{"formula": "Mn3O5", "sg": "P-1", "case": "(01-2) surface, ending in O over O and O", "xc": "r2SCAN meta-GGA", "shift of the outer O atoms toward the vacuum, relative to the slab midplane [Å]": -0.17}
{"formula": "Sr2FeReO6", "sg": "I4/m", "case": "(101) surface, ending in half a plane of Fe over O", "xc": "r2SCAN meta-GGA", "shift of the outer Fe atoms toward the vacuum, relative to the slab midplane [Å]": -0.58}
{"formula": "barium vanadium nitride BaVN2", "sg": "Cmce", "case": "(021) surface, VN2 termination above BaV", "xc": "r2SCAN meta-GGA", "shift of the outer V atoms toward the vacuum, relative to the slab midplane [Å]": -0.20, "shift of the outer N atoms toward the vacuum, relative to the slab midplane [Å]": -0.49}
{"formula": "barium gadolinium gold selenide BaGdAuSe3", "sg": "Cmcm", "case": "(130) surface, Au termination above BaSe", "xc": "r2SCAN+rVV10", "shift of the outer Au atoms toward the vacuum, relative to the slab midplane [Å]": -0.44}
{"formula": "scandium indium oxide Sc4In2O", "sg": "I4/mmm", "case": "(101) surface, a half-occupied layer of ScO termination above Sc", "xc": "r2SCAN meta-GGA", "shift of the outer Sc atoms toward the vacuum, relative to the slab midplane [Å]": -0.01, "shift of the outer O atoms toward the vacuum, relative to the slab midplane [Å]": -0.12}
{"formula": "praseodymium rhodium phosphide PrRh2P2", "sg": "P4/nmm", "case": "(101) surface, a half-occupied layer of Pr termination above RhP", "xc": "r2SCAN meta-GGA", "shift of the outer Pr atoms toward the vacuum, relative to the slab midplane [Å]": -0.21}
{"formula": "intermetallic TaW2Mo (011)", "sg": "Immm", "case": "a half-occupied layer of Mo termination above W", "xc": "r2SCAN meta-GGA", "shift of the outer Mo atoms toward the vacuum, relative to the slab midplane [Å]": -0.19}
{"formula": "rubidium hexachlorostannate (Rb2SnCl6)", "sg": "Fm-3m", "case": "(111) surface, RbCl3 termination above Sn", "xc": "r2SCAN+rVV10", "shift of the outer Cl atoms toward the vacuum, relative to the slab midplane [Å]": 0.01, "shift of the outer Rb atoms toward the vacuum, relative to the slab midplane [Å]": -0.19}